Calculated properties

Crystal; Space group; Case; Method; Remark; Result
Ga2Lu2B4O11N; P1; -; BEEF-vdW; -; highest spin moment of any atom 0.564 μ_B
Pt5Al; C2/m; -; DFT-HSE06; -; density of states within about 0.4 eV of the Fermi energy 0.586 states/eV per atom
Al6Zn3La2; P-62m; (10-10) facet, 13.4 Å thick film; DFT-PBEsol; -; density of states within about 0.2 eV of the Fermi energy 0.557 states/eV per atom
Ga2Au8Sc; C2/m; -; DFT-PBEsol; -; E_f -0.32 eV per atom
BiAgF4; I4_1md; -; PBE0; -; "calculated max. energy gap near E_F 5.500 eV; calculated occupied-unoccupied gap 5.500 eV"
FeMn3; I4/mmm; (100) facet, 8.7 Å thick film; DFT-PBEsol; doubtful; total magnetic moment per atom 0.35 μB per atom
Sn3AgAu4Sr2; P-4m2; neutral Au-site vacancy (V_{Au}) (site 1 of 3), vs. pure elements, 30 atoms/cell; DFT-r2SCAN; -; E_form 0.77 eV
MoGeO4; I4_1md; (110) facet, 4.5 Å thick film; DFT (LDA); -; calculated electronic band gap 2.23 eV
6H-perovskite Ru2Ba3NaO9; -; Mn-on-Ru substitution (Mn_{Ru}), 1 out of 4; DFT-HSE06; not the ground state; "calculated max. energy gap near E_F 1.022 eV; calculated occupied-unoccupied gap 0.000 eV; total magnetization of the cell 9 μ_B; highest spin moment of any atom 2.232 μ_B"
Sn2Ge2SeTe3; R3m; -; DFT-HSE06; -; "calculated max. energy gap near E_F 0.524 eV; calculated occupied-unoccupied gap 0.524 eV"
CuCo4Se8; F-43m; -; DFT-PBEsol; -; "Poisson's ratio (Voigt–Reuss–Hill average) 0.367; speed of sound (longitudinal, polycrystalline) 3.786 km s⁻¹; S-wave velocity of the polycrystalline material 1.733 km s⁻¹; Debye temperature derived from elastic moduli 222.3 K"
AlNi5; -; (010) surface slab, thickness ≈ 11 Å, indexed as {110} in the underlying cubic cell; DFT-HSE06; -; calculated electronic band gap 0.00 eV
Zr2Hf3C2N3; I4mm; (110) facet, 4.6 Å thick film; DFT-PBEsol; -; calculated electronic band gap 0.00 eV
Cu2Sc2Si3; P2_1/m; neutral Cu-on-Sc antisite (Cu_{Sc}) (9-fold site), 28 atoms per supercell; r2SCAN+D3(BJ); -; density of states within about 0.4 eV of the Fermi energy 0.242 states/eV per atom
Sc4PdAg3; P4/mmm; neutral Sc vacancy (8-fold site), 32-atom cell; MS-B86bl; -; density of states within about 0.4 eV of the Fermi energy 0.777 states/eV per atom
HgCdMg2Se4; P1; Ga-on-Hg substitution (Ga_{Hg}), 1 out of 4; DFT-r2SCAN; -; "a 4.324 angstrom; lattice constant b 7.334 angstrom; lattice parameter c 7.401 angstrom; ⟨d⟩ from the doped site to its 4 NNs 2.471 angstrom; change in average atomic volume -0.339 %"